Computed values

tetragonal Ni2HfSi2 [I4/mmm, no. 139] | optPBE-vdW | N(E) within ~0.4 eV of EF: 0.543 states/eV per atom
tetragonal Bi2CaO6 [P4_2/mnm, no. 136], H_{i}^× defect, supercell size: 36 atoms, reference: pure elements | optB88-vdW (remark: doubtful: it includes the strain energy of another functional's geometry) | E_form: -1.56 eV
hexagonal AlPdMg2(0001) slab [P6_3/mmc, no. 194], 17.2-Å-thick slab | PBEsol | workfunction: 3.12 eV
orthorhombic Sn4Cu3PdLa2 [C222, no. 21] | vdW-DF3-opt1 | N(E) within ~0.4 eV of EF: 0.448 states/eV per atom
cubic Pd2ZrMg(110) slab [Fm-3m, no. 225], 6.9-Å-thick slab | HSE06 (remark: doubtful) | N(E) within ~0.2 eV of EF: 0.609 states/eV per atom
tetragonal ZnMg5O6(110) slab [P-4m2, no. 115], 11.9-Å-thick slab | HSE06 | ionization potential (IP): 6.03 eV
trigonal ULi2N2(11-20) slab [P-3m1, no. 164], 8.6-Å-thick slab | r2SCAN | workfunction: 2.48 eV
Hf4Se, (100)-oriented film, roughly 8 Å in thickness, outermost Hf sites occupied by Sn | HSE12s (remark: doubtful: this k-mesh is coarse for a metal) | workfunction: 4.63 eV